Q: What does PBEsol+DMFT give for tavorite-type LiNiSO4F?
A: The maximum long-time d-shell magnetic moment in the paramagnetic phase is 1.904 Bohr magnetons and the largest equal-time local magnetic moment of any d shell is 1.929 Bohr magnetons.